| formula | space group | theory | strongest Raman line above 50 cm⁻¹ [cm⁻¹] | scattering efficiency of the strongest Raman line above 50 cm⁻¹ [10⁻⁹ per cm and steradian] | scattering efficiency of all the Raman lines above 50 cm⁻¹, longitudinal ones aside [10⁻⁹ per cm and steradian] | share of the strongest Raman line in the area of all above 50 cm⁻¹, longitudinal ones aside [%] |
|---|---|---|---|---|---|---|
| Ca2YOF5 | Imm2 | PBEsol | 418 | 7.5 | 65.4 | 11 |